formula; symmetry; method; result
rhombohedral AlGe2NaSe2; R3m, no. 160; DFT-HSE06; calculated electronic band gap 0.00 eV
triclinic GaLaS5Sr2; P-1, no. 2; DFT-r2SCAN; enthalpy of formation -1.98 eV/atom